Formula	Space group	Functional	Result
Bi1 Cu1 Na2	Cmcm, #63	HSE	calculated band gap 0.96 eV
Ga1 N1 Sr1	P4/nmm, #129	MACE-MPA-0 (machine-learned potential)	bulk modulus 53 GPa